crystal & symmetry & method & result \\
\hline
zinc-blende calcium selenide(210) & - & r2SCAN+rVV10 & surface energy per unit area 0.70 J m⁻² \\
Cs$_2$SnTe$_2$Se & C2/m, monoclinic & r2SCAN+rVV10 & shear modulus G 5 GPa; Young's modulus 14 GPa \\
intermetallic Sc$_2$IrIn & P4/mmm, tetragonal & r2SCAN & E$_f$ -0.83 eV atom⁻¹ \\
CaPtCd & Pnma & the Boltzmann equation for a metal (on r2SCAN's electron-phonon coupling, with PBEsol's spin-orbit correction) & conduction-electron mean free path at room temperature calculated with r2SCAN plus any correction for spin-orbit interaction 13.8 nm; phonon contribution to the electrical resistivity at room temperature at the r2SCAN level, with any spin-orbit coupling (SOC) correction included 14.65 μΩ·cm; electrical resistivity of a square nanowire 8 nm wide at room temperature (r2SCAN, with any SOC correction) 25.8 μΩ·cm; electron mean free time in the Drude model at room temperature 19.5 fs; ratio of worst-direction to best-direction resistivity in r2SCAN, after any SOC correction 1.19; minimum over directions of the phonon-limited resistivity ρ at room temperature (r2SCAN, with SOC correction if any) 13.43 μΩ·cm \\